## Nb3MoN4 in No. 187, +1.5% equibiaxial strain in (0001)
DFT (r2SCAN) results
DOS near EF (about ±0.2 eV): 0.292 states/eV per atom
E(ε) − E(0): 10.64 meV/atom
average of the two in-plane principal stresses (tension taken as positive): 10.40 GPa